Calculated properties

crystal; case; theory; remark; result
hydroxylated anatase TiO2(001), with 4.7 terminal OH per nm²; "surface O atom (bonded to Ti, and to Ti of the adsorbate; accepting an H bond from O; 0.1 Å below the adsorbate-free surface's top heavy atom; one of 2 alike) beside the adsorbed product of the step O-H* + O-Ti(NEtMe)3* → (O)2Ti(NEtMe)2* + HNEtMe (earlier: Ti(NEtMe)4 binds at O-H and loses NEtMe as HNEtMe), coverage 0.78 per nm²"; PBEsol ΔSCF on r²SCAN+rVV10 geometries; "its lab check passed, but had no case like this; the real surface's full reconstruction is left out; the product may have lower forms"; "core-level O 1s binding energy (from the vacuum level of the adsorbate-free surface, calibrated to one measured line) 535.83 eV; core-level O 1s binding-energy shift (relative to the substrate's own line) 0.15 eV"
clean monoclinic HfO2(001) surface; "surface O atom (bonded to 2 Hf, and to Al of the adsorbate; 0.1 Å below the adsorbate-free surface's top heavy atom) beside intact adsorbed AlMe2(OiPr), 0.95 nm⁻² coverage"; PBEsol ΔSCF on r²SCAN+rVV10 geometries; "its lab check passed, but had no case like this; the surface is metastable, as it has a lower form; at best metastable, as a reacted form is lower; a bond of the surface opens"; "core-level O 1s binding energy (from the vacuum level of the adsorbate-free surface, calibrated to one measured line) 536.20 eV; core-level O 1s binding-energy shift (relative to the substrate's own line) 0.01 eV"
amorphous Al2O3 with 7.2 OH per nm²; "surface O atom (bonded to 2 Al; 2.7 Å below the adsorbate-free surface's top heavy atom) beside reacted OH (turned into H2O (with H from the slab, on Al)), coverage 0.90 per nm²"; r²SCAN ΔSCF on r²SCAN+rVV10 geometries; "its lab check passed, but had no case like this; one small patch, and a learned potential made the glass; the surface is metastable, as it has a lower form; other products may be lower; less sure, as electrons probably drifted into a level that the hole pulls down; about the mean of a spin-split line"; "core-level O 1s binding energy (from the vacuum level of the adsorbate-free surface, calibrated to one measured line) 535.58 eV; core-level O 1s binding-energy shift (relative to the substrate's own line) -0.46 eV; final-state (screening) part of the O 1s shift (relative to the substrate's own line) -1.67 eV"
W(110) with one threefold-site O atom per two top-layer W atoms (2×1 periodicity); "O atom (in ClMoO2; bonded to Mo, and to W of the surface; one of 2 alike) of the adsorbed product of the step MoO2Cl2 → MoO2Cl* + Cl*, 0.88 nm⁻² coverage"; r²SCAN ΔSCF on r²SCAN+rVV10 geometries; "its lab check passed, but had no case like this; the product may have lower forms"; core-level O 1s binding energy (from the Fermi level, calibrated to one measured line) 530.02 eV
surface-hydroxylated m-ZrO2(001) (7.5 OH_br/nm²); "surface O atom (bonded to H and 2 Zr, and to Zr of the adsorbate; level with the adsorbate-free surface's top heavy atom) beside the adsorbed product of the step O-H* + Zr(NEtMe)4 → O-Zr(NEtMe)3* + HNEtMe, 0.93 nm⁻² coverage"; HSE06 ΔSCF on r²SCAN+rVV10 geometries; "its lab check passed, but had no case like this; the product may have lower forms"; "core-level O 1s binding energy (from the vacuum level of the adsorbate-free surface, calibrated to one measured line) 536.92 eV; core-level O 1s binding-energy shift (relative to the substrate's own line) 1.87 eV"
amorphous InGaZnO4 bearing 6.9 OH groups per square nanometer; "surface O atom (bonded to Zn and Ga, and to Si of the adsorbate; 0.4 Å below the adsorbate-free surface's top heavy atom) beside reacted SiH2(NEt2)2 (turned into C8H23N2Si (with H from the slab, on Ga and O)), 0.43 nm⁻² coverage"; r²SCAN ΔSCF on r²SCAN+rVV10 geometries; "its lab check passed, but had no case like this; one small patch, and a learned potential made the glass; the surface is metastable, as it has a lower form; other products may be lower"; "core-level O 1s binding energy (from the vacuum level of the adsorbate-free surface, calibrated to one measured line) 535.81 eV; core-level O 1s binding-energy shift (relative to the substrate's own line) 1.27 eV; initial-state part of the O 1s shift (relative to the substrate's own line) 0.45 eV; final-state (screening) part of the O 1s shift (relative to the substrate's own line) 0.82 eV"
hydroxylated wurtzite ZnO(0001), with 5.6 bridging OH per nm²; "surface O atom (bonded to H and Zn, and to Sn of the adsorbate; 0.7 Å above the adsorbate-free surface's top heavy atom) beside the adsorbed product of the step O-Sn(OMe)3* + H2O → O-Sn(OH)(OMe)2* + MeOH (earlier: Sn(OMe)4 monomer binds at O-H and loses OMe as MeOH), coverage 0.92 per nm²"; r²SCAN ΔSCF on r²SCAN+rVV10 geometries; "its lab check passed, but had no case like this; the slab has an unscreened polarization field; the slab's own field lowers the top's lines by roughly 0.2 eV against the substrate's; the product may have lower forms"; "core-level O 1s binding energy (from the vacuum level of the adsorbate-free surface, calibrated to one measured line) 535.31 eV; core-level O 1s binding-energy shift (relative to the substrate's own line) 2.03 eV; initial-state part of the O 1s shift (relative to the substrate's own line) 0.92 eV"
amorphous SiO2 with 4.1 F per nm²; "O atom (bonded to H and P; donating an H bond to F) of intact adsorbed BuPO3H2, coverage 0.69 per nm²"; r²SCAN ΔSCF on r²SCAN+rVV10 geometries; "its lab check passed, but had no case like this; one small patch, and a learned potential made the glass; the surface is metastable, as it has a lower form"; "core-level O 1s binding energy (from the vacuum level of the adsorbate-free surface, calibrated to one measured line) 540.44 eV; core-level O 1s binding-energy shift (relative to the substrate's own line) 1.64 eV; initial-state part of the O 1s shift (relative to the substrate's own line) 1.32 eV; final-state (screening) part of the O 1s shift (relative to the substrate's own line) 0.32 eV"
Cl-terminated Si0.5Ge0.5(100)-(2×1) (one Cl per dimer atom); "O atom (bonded to O, and to Si of the surface; O-O 1.51 Å, O-surface Si 1.76 Å) of intact adsorbed O2, 0.82 nm⁻² coverage"; r²SCAN ΔSCF on r²SCAN+rVV10 geometries; "one random arrangement of the alloy; at best metastable, as a reacted form is lower; a bond of the surface opens; less sure, as electrons probably drifted into a level that the hole pulls down"; core-level O 1s binding energy (from the vacuum level of the adsorbate-free surface, calibrated to one measured line) 536.92 eV
adsorbate-free Co(0001); O atom (bonded to Mo, and to 3 Co of the surface) of intact adsorbed MoOCl4, 1.19 nm⁻² coverage; RPBE ΔSCF on r²SCAN+rVV10 geometries; "its lab check passed, but had no case like this; at best metastable, as a reacted form is lower"; core-level O 1s binding energy (from the Fermi level, calibrated to one measured line) 530.65 eV
bare Al(111); "O atom (in CO; bonded to C) of the adsorbed product of the step W(CO)6 → W(CO)5* + CO*, coverage 0.91 per nm²"; PBEsol ΔSCF on r²SCAN+rVV10 geometries; "its lab check passed, but had no case like this; the product may have lower forms"; core-level O 1s binding energy (from the Fermi level, calibrated to one measured line) 532.65 eV
bare Cu(100); O atom (bonded to N, and to Cu of the surface) of intact adsorbed N2O, coverage 0.99 per nm²; PBEsol ΔSCF on r²SCAN+rVV10 geometries; at best metastable, as a reacted form is lower; core-level O 1s binding energy (from the Fermi level, calibrated to one measured line) 530.37 eV